Computed values

Crystal & Space group & Case & Method & Calculated band gap [eV] & observed \\
\hline
Zn$_3$HgSe$_4$ & Amm2, No. 38 & - & LAK & 1.23 & - \\
ZnSe & P3m1, No. 156 & lattice fixed to that of ZnS & r2SCAN+D3(BJ) & 2.59 & unstrained ZnSe (F-43m): band gap 2.8 eV (bulk) \\